DFT results

tetragonal RuCu₃Al₄ in P4/mmm
functional: LDA
remark: doubtful: it includes the strain energy of another functional's geometry
formation enthalpy: -0.36 eV/atom